Within SevenNet-0 (machine-learned potential), monoclinic SnGeSi10 (Cm) is found to have an average volume per atom of 21.5 A^3/atom.
Within DFT-PBEsol, tetragonal MoGeSi (I4mm) (uniaxial strain ∥ [001]: -1.5%) is found to have an average volume per atom of 13.9 A^3/atom.
Within PET-MAD-S 1.6 (machine-learned potential), cubic Rb2AuGaCl6 (Fm-3m) is found to have an average volume per atom of 26.3 A^3/atom.
Within DFT-PBEsol, trigonal V6CN2 (P312) is found to have an average volume per atom of 10.3 A^3/atom.